Computed values

Task: estimate the PBEsol+DMFT result for double perovskite Sr2CrSbO6 (No. 12).
Answer: maximum long-time d-shell magnetic moment in the paramagnetic phase 2.920 μB and highest instantaneous on-site magnetic moment of the d electrons 3.058 μB

Task: estimate the DFT-HSE06 result for Ba2PbO4 (Pbam).
Answer: density 7.322 g/cm³, avg. NN distance rNN 2.320 Å, a 6.484 Å, b-axis lattice constant 10.64 Å, unit-cell parameter c 3.588 Å and average Pb-site bond length (6 nearest neighbors) 2.244 Å
In experiments on Ba2PbO4 (tetragonal, I4/mmm), the density is 7.34 g/cm³.

Q: What does DFT-PBEsol give for RbBC (No. 194)?
A: The K0 is 122 GPa.

Q: What does DFT-r2SCAN give for Hf5ZrGa2N2 (No. 38)?
A: The density is 11.62 g/cm³, the avg. NN distance rNN is 2.355 Å, the a is 8.751 Å, the b-axis lattice constant is 3.350 Å, the unit-cell parameter c is 11.23 Å and the average Hf-site bond length (2 nearest neighbors) is 2.246 Å.

Q: What does WC give for WNbGe2Si2 (Cm)?
A: The density of states within about 0.2 eV of the Fermi energy is 0.271 states/eV per atom.

Task: estimate the r²SCAN-L result for CeCoGe3 (No. 107).
Answer: density of states within about 0.2 eV of the Fermi energy 1.279 states/eV per atom

Task: estimate the r²SCAN+rVV10 result for WTe2 (R3m) (-1.5% biaxial strain in the (0001) plane).
Answer: volume 25.5 A^3/atom

Task: estimate the SevenNet-0 (machine-learned potential) result for YBiO2F2 (P-4m2).
Answer: volume 14.4 A^3/atom

Q: What does r²SCAN+D3(BJ) give for chalcopyrite CuGaSe2 (remark: doubtful: it includes the strain energy of another functional's geometry)?
A: The E_f is -0.56 eV atom⁻¹.
Experimentally, it has a formation enthalpy of -316.6 kJ/mol.

Task: estimate the DFT-r2SCAN result for ZrFeRhGa (No. 216) (at p = 12 GPa).
Answer: a 6.040 Å, density 9.637 g/cm³, avg. NN distance rNN 2.615 Å, shortest Fe–neighbor distance in the first coordination shell 2.615 Å, d_max from Fe to its first coordination shell 2.615 Å and volume strain εV -5.363 %

Task: estimate the DFT-r2SCAN result for InB4PSb3As (P1).
Answer: density 5.755 g/cm³, avg. NN distance rNN 2.167 Å, a 5.274 Å, b-axis lattice constant 6.375 Å, unit-cell parameter c 6.466 Å and average distance from Sb to its 3 nearest neighbors 2.318 Å

Q: What does DFT-PBEsol give for Fr2MoOI5 (I4mm) (-4.5% uniaxial strain along [110]) (remark: not the ground state)?
A: The magnetization M is 0.11 Bohr magnetons per atom.

Task: estimate the DFT-r2SCAN result for Cu2ZnSiS2Te2 (No. 5) ((001) plane strained biaxially by -0.75%) (remark: without LO-TO splitting).
Answer: ω_max(Γ) 464 cm^-1

Task: estimate the PET-OMAD-S (machine-learned potential) result for ScAgO2 (No. 194) ((0001) plane strained biaxially by +1%).
Answer: Tr(κL)/3 at 300 K 15.75 W/m·K, κL perpendicular to c at 300 K 13.35 W/m·K, c-axis lattice thermal conductivity at 300 K 20.55 W/m·K and directionally averaged lattice thermal conductivity at 300 K without isotope scattering 15.80 W/m·K

Q: What does optB88-vdW give for CaYB4 (No. 191) (at the lattice parameters of CaScB4)?
A: The density of states within about 0.2 eV of the Fermi energy is 0.273 states/eV per atom.

Task: estimate the DFT-PBEsol result for Ba2CaZnC4O12 (No. 6).
Answer: volume 12.5 A^3/atom